DFT results

r2SCAN+D3(BJ) predicts that the V$_\text{Mo}$ (q = 0) defect in Mo$_3$Hf$_2$Si [#194] (periodic cell with 36 atoms) has a near-Fermi-level density of states (DOS, window half-width ≈ 0.4 eV) of 0.704 states/eV per atom.